Computed values

Al migration along the Σ5 (310)[001] symmetric tilt grain boundary in fcc Cu; PBEsol (remark: the same calculation in r2SCAN missed its lab check; may depend on the cell's width); Al interstitial/interstitialcy migration energy, [1-30] direction: 0.85 eV
Al diffusion along the coincidence interface of Cu(111) with Ta-terminated WC-type TaN(0001), surface cell ratio 4:3, misorientation 30°, ε1 = -0.6% and ε2 = -0.6% in TaN; PBEsol (remark: the same calculation in r2SCAN missed its lab check; an idealized interface; may depend on the cell's width); Al interstitial/interstitialcy migration energy, [-101] direction: 0.41 eV; Al interstitial/interstitialcy migration energy, [1-21] direction: 0.41 eV